Simulation summary

AlTi (P4/mmm, No. 123), diffusion of interstitial Br, at the highest saddle for diffusion in three dimensions, Br next to 3 Al and 3 Ti, host Al/Ti displaced off the lattice sites by DFT-r2SCAN (remark: run without spin, though r2SCAN would give the crystal moments) → closest Br-Al contact 2.22 Å, closest Br-Ti contact 2.25 Å, distance from Br to the nearest ideal Ti lattice site (vacant) 1.41 Å, distance from Br to the nearest Al vacancy 1.4 Å, Br hop length 1.61 Å
a-SiO2 with 2.1 OSiMe3/nm² and 2.1 OH/nm², C atom (in C3H6O; bonded to 3 H and C; one of 2 alike) of reacted acetone (turned into C4H9O (with CH3 from the slab, on Si)), coverage 0.69 per nm² by r2SCAN ΔSCF on r2SCAN+rVV10 geometries (remark: not checked against measurements; one small patch, and a learned potential made the glass; the surface is metastable, as it has a lower form; other products may be lower) → C 1s binding energy shift vs. C bonded to 3 H and C in gas-phase propan-2-one -1.71 eV, initial-state part of the C 1s shift (relative to C bonded to 3 H and C in gaseous acetone) -0.68 eV, final-state (screening) part of the C 1s shift (relative to C bonded to 3 H and C in gaseous acetone) -1.03 eV